Computed values

We ran HSE06 on a germanium–oxygen defect pair (Ge_C–O_C) in C in Fd-3m (charge -1, spin 1/2, about C1 symmetry, nucleus: Ge with 1 O at 1.71 Å and 4 C at 1.81 to 2.24 Å, part of the defect, 2.57 Å from the atom with the most spin) (remark: the isotropic part lacks core polarization) and found that its germanium-73 hyperfine tensor eigenvalue closest to zero is 5.30 MHz, its principal HFCC A(⁷³Ge), intermediate in magnitude is 6.07 MHz and its largest-magnitude principal value of the ⁷³Ge hyperfine tensor is 6.91 MHz.
We ran HSE06 on zinc at an interstitial site (Zn_i) in Ge (at the measured lattice, charge +1, spin 1/2, about Td symmetry, nucleus: Ge with 4 Ge at 2.44 to 2.45 Å, 8.5 Å from the atom with the most spin, mean of 12 alike) (remark: probably depends on the cell's size; the isotropic part lacks core polarization) and found that its germanium-73 hyperfine tensor eigenvalue closest to zero is -1.62 MHz, its principal HFCC A(⁷³Ge), intermediate in magnitude is -1.67 MHz and its largest-magnitude principal value of the ⁷³Ge hyperfine tensor is -1.90 MHz.